Calculated properties

## Sr3Si2O7 (P2_1/c, No. 14)
an estimate of Ce³⁺'s light (r2SCAN+U ΔSCF and a learned potential's force constants) results
Ce(III) luminescence Stokes shift (est.): 0.52 eV
estimated bandwidth of each component of the Ce³⁺ emission doublet at 300 K: 289 meV

## Ca2FeAlO6 (P21/c)
r2SCAN+U results
incompressibility: 177 GPa

## ZnGa4SnSi3O15 (P21/m), (001) surface
r²SCAN results
surface energy: 0.5 J m⁻²

## PtGe2Te2I2Br2(0001) surface (P-3m1, No. 164)
r2SCAN+rVV10 results
ionisation energy: 4.5 eV

## AgHg2InS4 (Cm, No. 8)
r2SCAN+rVV10 results
incompressibility: 56 GPa

## AgBO2 (Cc, No. 9)
r²SCAN results
high-frequency dielectric constant ε_∞ (r2SCAN): 3.30

## Cs3Ca2Cl7 (I4/mmm, No. 139)
r2SCAN+rVV10 results
magnetic moment per atom: 0.0 Bohr magnetons per atom

## Mg5Co2Ti7N14(100) surface (C2/m, No. 12), slab: large
r²SCAN results
hydrogen adsorption energy calculated with the r²SCAN functional: -0.56 eV
ΔE_ads(OH) at the r²SCAN level: 0.10 eV
r²SCAN adsorption energy difference ΔE_H − ΔE_OH: -0.66 eV

## InAl3N4 (Pmn2_1, No. 31)
r²SCAN results
formation energy per atom: -1.2 eV per atom

## RbNaGe2O5 (P2_1/c, No. 14)
r²SCAN results
STH binding energy: 1.19 eV
hole polaron level above the VBM: 2.59 eV

## YTh3C4(01-18) surface (R-3m, No. 166)
r²SCAN results
surface energy: 0.9 J m⁻²

## Hf2Ta2N5 (C2/m, No. 12), He interstitial defect
r²SCAN results
He–host binding energy for a single guest atom: -0.95 eV
lattice volume expansion due to a single helium interstitial: 1.6 Å³
change in total magnetic moment of the cell on adding one He atom: 0.00 Bohr magnetons

## AlVO4 (C2/m, No. 12)
HSE06 results
calculated energy band gap: 3.8 eV

## Hf2Zr2N5H (C2, No. 5)
PBEsol results
volume: 11 Å³ per atom

## CaGdAlO4 (I4mm, No. 107)
r²SCAN results
calculated energy band gap: 3.8 eV
observed: CaGdAlO4 (I4/mmm): band gap = 4.5 eV (single crystal)

## BaLaHOF2 (P4/nmm, No. 129)
r2SCAN+rVV10 results
mass per unit volume: 5.20 g/cm³
E_coh: 5.53 eV per atom

## ZnH(OH) (P3m1, No. 156), (01-11) surface plane
r2SCAN+rVV10 results
surface energy: 0.5 J m⁻²

## Li2Ca9PbNi4Si8O32 (P1, No. 1)
r²SCAN results
mass per unit volume: 3.72 g/cm³
decomposition energy (negative if stable): 42 meV/atom
E_coh: 5.84 eV per atom

## TaTe2 (C2/m, No. 12)
r2SCAN+D4 results
formation energy per atom: -0.4 eV per atom

## Ga3AlSbAs3 (P3m1, No. 156)
r2SCAN+rVV10 results
magnetic moment per atom: 0.0 Bohr magnetons per atom

## FrRbS(11-20) surface (P-62m, No. 189)
r2SCAN+rVV10 results
IE (semilocal DFT): 2.21 eV
CBM depth below vacuum (semi-local functional): 0.16 eV

## Mn3In2Cl8 (C2/m, No. 12)
r2SCAN+rVV10 results
G-modulus: 5 GPa
modulus of elasticity: 14 GPa

## GaGeVO5 (Pnma), (100) surface
r²SCAN results
surface energy: 0.8 J m⁻²

## HgBe2Te3 (Cmc2_1, No. 36)
r2SCAN+rVV10 results
incompressibility: 54 GPa